Simulation summary

GGA-PBEsol run on Ba₂MgB₂O₆ (R3̄m) (remark: doubtful) finished: c-axis lattice thermal conductivity at 300 K = 2.150 W/(m·K)
TASK run on MgMnPt₂ (Pmmm), external pressure of 3 GPa finished: N(E) within ~0.4 eV of EF = 0.245 states/eV per atom, highest spin moment of any atom = 4.269 Bohr magnetons
Stillinger-Weber (force field) run on ZnHg₄SSeTe₃ (Cm) finished: isotropic shear modulus μ (Hill approximation) = 16.92 GPa, Hill-averaged Young's modulus = 45.62 GPa, Poisson's ratio (Hill) = 0.348, longitudinal acoustic velocity (polycrystalline average) = 3.071 km/s, aggregate shear-wave velocity VS = 1.482 km/s, Debye temperature derived from elastic moduli = 160.8 K
r²SCAN run on Sn₃SiO₈ (P4̄m2), external pressure of 2.5 GPa finished: cell volume per atom = 12.2 Å3/atom
DFT-LDA run on Sn₂ZrF₈ (C2/m) finished: directional harmonic mean hole mass ⟨1/mh*⟩⁻¹ = 1.024 m₀
rev-vdW-DF2 run on Zr₂SSe₂Te (P3m1) finished: formation energy from the elements = -1.35 eV atom⁻¹
LDA (VWN) run on MoF3 (C2/m) finished: calculated VBM–CBM gap = 0.69 eV
GGA-PBEsol run on Mo2Co (I4/mcm) finished: N(E) within ~0.2 eV of EF = 1.066 states/eV per atom, isotropic shear modulus μ (Hill approximation) = 119.2 GPa, Hill-averaged Young's modulus = 313.8 GPa, elastic tensor component C11 = 428.8 GPa, elastic tensor component C12 = 229.2 GPa, elastic tensor component C13 = 194.9 GPa
HSE06+D3(BJ) run on As₂Se₂IBr (Pm) finished: calculated VBM–CBM gap = 1.58 eV
LDA (VWN) run on Ti3TaIn2 (P4/mmm), at 7.5 GPa finished: N(E) within ~0.2 eV of EF = 0.696 states/eV per atom
r2SCAN+rVV10 run on ZrNi₄Au (F4̄3m) finished: formation energy from the elements = -0.44 eV atom⁻¹
MACE-MPA-0 (machine-learned potential) run on LaTaN₂O (Fmm2) finished: min. optical phonon freq. at Γ (imag. as negative) = -66.88 cm^-1
WC run on SrZnPd₂Ga (I4̄m2) finished: N(E) within ~0.2 eV of EF = 0.421 states/eV per atom
OFR2 run on K₄SeSO₆ (P3m1) finished: calculated VBM–CBM gap = 4.37 eV
DFT-LDA run on BaSr₃S₄ (P4/mmm) finished: low-frequency dielectric constant = 12.7
r²SCAN run on Au₂AsPO₈ (C2), uniaxially strained by +3.6% along [010], zero transverse strain finished: min. optical phonon freq. at Γ (imag. as negative) = 89.59 cm^-1, mean high-frequency relative permittivity = 3.864, n_avg (long-wavelength limit, mean over directions) = 1.966